[DFT (PBEsol)] Fe3NiAu4 in P2/m (remark: doubtful: it includes the strain energy of another functional's geometry): ΔE_mix vs. P2/m Fe3Ni5 and P2/m Fe3Au5 = 20.18 meV per atom